With CCSD(T)//ωB97X-D3(BJ), we obtain for the gas-phase dissociative electron attachment e⁻ + InH2(NEtMe) → InH(NEtMe)⁻ + H (remark: not checked against measurements) a thermochemical threshold energy at 0 K of 1.36 eV.
Calculations on Ti(N(CH3)2) adsorbed on Al-terminated Al3Ti(110) with rev-vdW-DF2 (remark: the program warned about an electronic state) yield a net Bader charge on the adsorbate of 0.02 e, a work function change on adsorption (one adsorbate per 1.4 nm²) of -0.60 eV and a highest harmonic wavenumber of the adsorbate of 2983 cm-1.
Calculations on the Sc vacancy on Al-terminated L12 Al3Sc(210) (ideal cut, lowest-energy termination) with r²SCAN + transition-state theory with r²SCAN vibrations (remark: this method missed its lab check on pure metals' adatoms; its lowest form is Al vacancy plus Sc vacancy plus Al adatom; a lower form of the defect may exist; this ideal face wouldn't be stable in equilibrium) yield a log10 of the defect's own diffusion coefficient in cm²/s at 300 °C (along [001]) of -23.8, a log10 of the surface mass-transport diffusivity δD in cm³/s at 100 °C (along [001], stoichiometric crystal) of -52.4, a log10 of the surface mass-transport diffusivity δD in cm³/s at 300 °C (along [001], stoichiometric crystal) of -37.1 and a log10 of the surface mass-transport diffusivity δD in cm³/s at 400 °C (along [001], stoichiometric crystal) of -32.9.
Calculations on gaseous Re(OH)2⁺ (triplet, cation of: dihydroxorhenium) with B2GP-PLYP-D3(BJ)//ωB97X-D3(BJ) (remark: a ground state's spin is unsure) yield an electronic energy of the quintet relative to the triplet of 0.14 eV.
Calculations on a surface Ir atom (bonded to H and 9 Ir; 0.1 Å above the adsorbate-free surface's top heavy atom) beside reacted HI (split into I (on Ir) and H (on Ir)) on adsorbate-free Ir (111) facet (coverage 0.98 per nm²) with r²SCAN on r²SCAN+rVV10 geometries (remark: other products may be lower) yield a Bader charge of Ir (ground state) of -0.02 e and a Bader charge of Ir (with the core hole, counting its charge) of -0.21 e.
Calculations on the reaction Si-CH3 + H2S → Si-SH + CH4 of one molecule with one Si-CH3 bond in a-SiCN:H with 39 at.% H (modeled as Si36N22C28H54) (at one 1.87 Å bond picked as typical, with the attacked Si bonded to 1 H and 3 C, and the leaving C to 3 H and 1 Si at angles of 105°, 113° and 114° to the bond) with r²SCAN+rVV10 (remark: the glass is a bond-switching model) yield a zero-point correction to the energy of the molecule beside the bond before it reacts (relative to the free gas and the empty glass) of 0.08 eV and a zero-point correction to the reaction energy (from the free gas and the empty glass, with the by-product removed to the gas) of 0.07 eV.
Calculations on a Ga atom (bonded to 4 O; 3.64 Å from the defect) at an O vacancy holding one H (charge +1; as H on metal; the missing O was bonded to 2 In and 1 Ga; nearest metals Ga at 1.7 Å, In at 2.2 Å, In at 2.3 Å, Zn at 2.7 Å and Zn at 3.5 Å) in amorphous In-Ga-Zn oxide (In:Ga:Zn = 4:2:3) with r²SCAN (remark: such values missed their lab check; a learned potential made the glass) yield a quadrupole coupling C_Q of ⁷¹Ga of 12.8 MHz and a field-gradient asymmetry η of 0.45.
With r²SCAN, we obtain for a Na atom occupying a Ga lattice site (NaGa) in wurtzite gallium nitride (net spin 1 μB at charge -1 and 0 μB at charge -2) (remark: such barriers missed their lab check, and real ones can be far lower) a classical capture barrier from the configuration-coordinate curves (electron capture at charge -1) of 0.50 eV, a Marcus capture barrier (electron capture at charge -1) of 1.16 eV and a Marcus capture barrier (hole capture at charge -2) of 0.21 eV.
With rev-vdW-DF2, we obtain for the Cu(111)-mediated dissociation BHN(C(CH3)(NCH(CH3)2))(CH(CH3)2)_ad → BN(C(CH3)(NCH(CH3)2))(CH(CH3)2)_ad + H_ad (remark: not checked against measurements) a reaction energy (each species adsorbed separately) of -0.02 eV.
With r²SCAN+rVV10//rev-vdW-DF2, we obtain for the reaction Me-amd* → CH3NC(CH3)NCH2* + H* on Ru(10-15) (Me-amd: N,N'-dimethylacetamidinate) (remark: the same calculation in rev-vdW-DF2 missed its lab check) an activation barrier from the adsorbed reactant of 0.70 eV.
Calculations on an In atom (neighbours O at 2.02, 2.07, 2.11 and 2.17 Å; nearest metal Zn at 3.25 Å; 4.5 Å from the defect) at an O vacancy (charge +1; the missing O was bonded to 1 Ga and 3 Zn; nearest metals Ga at 1.8 Å, Zn at 2.5 Å, Zn at 2.5 Å, Zn at 2.7 Å and Zn at 3.7 Å) in low-density a-InGaZnO4 (ρ = 5.24 g/cm³) with LAK on r²SCAN geometries (remark: a learned potential made the glass; this form is never the stable one in HSE06) yield a net s spin on the atom (in its PAW sphere) of 0.002 electrons, a net p spin on the atom (in its PAW sphere) of 0.000 electrons and a net d spin on the atom (in its PAW sphere) of 0.000 electrons.
With r²SCAN, we obtain for an O atom (bonded to 1 In, 1 Ga and 2 Zn; 3.70 Å from the defect) at interstitial H (charge -1; as a hydroxyl; nearest metals Zn at 2.4 Å, In at 2.7 Å, In at 2.8 Å, Ga at 2.9 Å and In at 3.1 Å) in amorphous In-Ga-Zn oxide (In:Ga:Zn = 2:2:1) (remark: such values missed their lab check; a learned potential made the glass; metals trap two of the electrons, and in HSE06 such forms are almost never as stable as charge +1) a quadrupole coupling C_Q of ¹⁷O of 3.84 MHz and a field-gradient asymmetry η of 0.56.
With RPBE//r²SCAN+rVV10, we obtain for the reaction Al (adatom) + In (top layer) → Al (top layer) + In (adatom) (an adatom's exchange into the top layer) on clean InAs (110) facet (1.57 nm² cell) (remark: not checked against measurements; its electronic state is in doubt) an activation barrier of 0.57 eV and a reverse barrier of 1.49 eV.
With PBEsol ΔSCF on r²SCAN+rVV10 geometries, we obtain for a Si atom (in C4H12NSi; bonded to 2 H and N, and to O of the surface) of the adsorbed product of the step O-H* + SiH2(NEt2)2 → O-SiH2(NEt2)* + HNEt2 on hydroxylated monoclinic ZrO2 (-111) facet with 4.5 μ-OH groups per nm² (coverage 0.75 per nm²) (remark: its lab check passed, but had no case like this; the product may have lower forms) a core-level Si 2p3/2 binding energy (from the vacuum level of the adsorbate-free surface, calibrated to one measured line) of 106.01 eV.
With PBEsol on r²SCAN geometries, we obtain for the coherent twin boundary on (111) in InAs (space group F-43m) (a rotation twin, under 2% tensile biaxial strain in the plane) (remark: not checked against measurements) a fault energy of 19.2 mJ/m².
Calculations on one Cl2 molecule in phosphosilicate glass with one P to eight Si (modelled as Si32P4O74) (at one cell's lowest site, centred 2.89 Å from the nearest atom of the undisturbed glass, closest contact Cl to O 3.06 Å) with r²SCAN+rVV10 (remark: not checked against measurements; the glass is a bond-switching model) yield a solution energy (from the free gas, negative if bound) of -0.42 eV and a zero-point correction to the solution energy of 0.02 eV.
Calculations on the gas-phase oxidative addition of NH3 to Ir(CH2CHCH2)(CO)3 to form IrH(CH2CHCH2)(NH2)(CO)3 with transition-state theory with Eckart tunneling on ωB97M-V//ωB97X-D3(BJ) (remark: this method missed its lab check on rates; may be far slower at low pressure) yield a log10 of the rate constant in cm³ molecule⁻¹ s⁻¹ (100 °C, high-pressure limit) of -38.4, a log10 of the rate constant in cm³ molecule⁻¹ s⁻¹ (200 °C, high-pressure limit) of -33.1, a log10 of the rate constant in cm³ molecule⁻¹ s⁻¹ (300 °C, high-pressure limit) of -29.5 and a log10 of the rate constant in cm³ molecule⁻¹ s⁻¹ (400 °C, high-pressure limit) of -27.0.
With r²SCAN + a Boltzmann size-effect model, we obtain for orthorhombic Nb2B3 (space group #63) ((110) top surface, current in that plane and perpendicular to [001], single crystal with fully diffuse surfaces) (remark: not checked against measurements; its bulk resistivity comes from a calculation that missed its lab check) a thin-film resistivity at 295 K (5 nm thick) of 31.8 μΩ cm, a thin-film resistivity at 295 K (10 nm thick) of 24.2 μΩ cm and a thin-film resistivity at 295 K (20 nm thick) of 20.2 μΩ cm.
With r²SCAN-D4//ωB97X-D3(BJ), we obtain for the gas-phase dissociative electron attachment e⁻ + RhBr(CO)3 → Rh(CO)3 + Br⁻ (remark: not checked against measurements) a thermochemical threshold energy at 0 K of -0.11 eV.
With optB88-vdW//rev-vdW-DF2, we obtain for the reaction SiH3N(CH3)2* → SiH2N(CH3)2* + H* on Ni/Si-terminated NiSi(111) precovered with 1.7 CH2CHCH2 per nm² (1.16 nm² cell) (remark: the same calculation in rev-vdW-DF2 missed its lab check on clean surfaces' barriers; an adsorbed state may be short-lived) an activation barrier from the adsorbed reactant of 0.06 eV.
With optB88-vdW//rev-vdW-DF2, we obtain for SiCl2F* → SiCl2* + F* on the Si-terminated tetragonal WSi2(112) surface (remark: the same calculation in rev-vdW-DF2 missed its lab check) an activation barrier from the adsorbed reactant of 0.88 eV.
With ωB97M-V/SMD//B3LYP-D4, we obtain for the aqueous-phase reaction of Y(OH)2(OSi(OH)3)(H2O) with HCl to give Si(OH)4 and YCl(OH)2(H2O) (undissociated molecules at 1 mol/L in pure water, no explicit solvent) (remark: checked against only a few measurements) a Gibbs energy of reaction at 25 °C of -60.7 kJ/mol and an electronic energy of reaction of -45.0 kJ/mol.
With HSE06 on r²SCAN geometries, we obtain for an O atom (bonded to 2 In and 2 Zn at 1.92 to 2.18 Å) in amorphous In-Ga-Zn-O (In:Ga:Zn = 1:1:2) (defect-free, quenched sample 5) (remark: such values missed their lab check; a learned potential made the glass) a quadrupole coupling C_Q of ¹⁷O of -2.43 MHz.
Calculations on the gas-phase dissociative electron attachment e⁻ + SnCl2(OtBu) → SnCl2⁻ + OtBu with B2GP-PLYP-D3(BJ)//ωB97X-D3(BJ) (remark: not checked against measurements) yield a thermochemical threshold energy at 0 K of -0.10 eV.
Calculations on the band of the antisymmetric C-H stretch of CH3 bonded to N (mixed with the symmetric C-H stretch of CH3 bonded to C; the lower in wavenumber of 2 such; 2 modes per cell) at the reacting site after the step Hf(NEtMe)4 → Hf(NEtMe)3* + NEtMe* on bare (0001) facet of β-phase Si3N4 (1.5 nm² cell) with rev-vdW-DF2 (remark: the product may have lower forms) yield a mean length of the stretching bonds of 1.108 Å.
With scalar-relativistic r²SCAN, we obtain for a pair of neutral Na and Hg atoms in vacuum (lowest electronic state found, positive if the Hg end is positive) a dipole moment (0.6 Å apart) of -0.54 D, a dipole moment (0.7 Å apart) of -0.89 D, a dipole moment (0.8 Å apart) of 1.98 D, a dipole moment (0.9 Å apart) of 0.46 D, a dipole moment (1 Å apart) of -4.38 D and a dipole moment (1.1 Å apart) of -3.42 D.
Calculations on the bond-breaking step that turns adsorbed Ti(NH3)I2 into adsorbed Ti(NH2)I2 plus hydrogen adatom on N/Ti-terminated TiN(100) with harmonic transition-state theory on rev-vdW-DF2 (remark: this method missed its lab check on barriers) yield a log10 of the forward rate constant in s⁻¹ (200 °C) of 7.8, a log10 of the forward rate constant in s⁻¹ (300 °C) of 8.5, a log10 of the forward rate constant in s⁻¹ (400 °C) of 9.0 and a log10 of the backward rate constant in s⁻¹ (300 °C, per site at unit coverages) of 3.8.
With transition-state theory on r²SCAN+rVV10, we obtain for the reaction Hf(NMe2)4 → C8H23HfN4* + H* (by C-H scission; Hf(NMe2)4 = tetrakis(dimethylamido)hafnium) at a full inhibitor layer of butanoic acid (bound by nPrCOOH → C4H7O* + O* + ½ H2; 4.0 per nm²) on bare (110) face of tungsten (1.48 nm² cell, gas at 10 Pa) (remark: not checked against measurements; a product has no bond to the surface, and might desorb; an unconfirmed saddle; assumes that the H is carried off; with estimated vibrations) a log10 of the net rate per site in s⁻¹, ignoring competing reactions (150 °C) of -4.1, a log10 of the net rate per site in s⁻¹, ignoring competing reactions (250 °C) of -4.6 and a log10 of the net rate per site in s⁻¹, ignoring competing reactions (350 °C) of -4.9.
Calculations on cyclo[CH(SiI)CHCHCHCH] adsorbate on the Si-terminated (110) surface of Mo3Si with r²SCAN+rVV10//rev-vdW-DF2 (remark: the same calculation in rev-vdW-DF2 missed its lab check) yield a formation energy (against HI(g), SiH4(g), CH4(g) and H2(g)) of 4.21 eV.
With BEEF-vdW on rescaled rev-vdW-DF2 geometries, we obtain for I in place of one Si atom 5.4 Å below the Si-terminated C49-TiSi2(021) surface (axes a < c < b) (remark: the same calculation in rev-vdW-DF2 missed its lab check on pure metals; the real surface would probably be partly covered by its own adatoms) a substitution energy (I taken from gaseous HI minus ½ H2, Si returned to solid Si) of 3.72 eV.
Calculations on an N atom (in NH2; bonded to 2 H, and to 2 Mo of the surface; one of 2 alike) of the adsorbed product of the step N2H4 → NH2* + NH2* (N2H4 dissociates at its N-N bond) on adsorbate-free Mo (110) facet (coverage 0.89 per nm²) with RPBE ΔSCF on r²SCAN+rVV10 geometries (remark: not checked against measurements; the product may have lower forms) yield a core-level N 1s binding-energy shift (relative to N bonded to 2 H and N in gaseous N2H4, after adding the adsorbate-free surface's work function) of -3.40 eV.
With B2GP-PLYP-D3(BJ)//ωB97X-D3(BJ), we obtain for the gas-phase dissociative electron attachment e⁻ + La(vinyl)Cl2 → La(vinyl)Cl + Cl⁻ (remark: not checked against measurements) a thermochemical threshold energy at 0 K of 1.84 eV.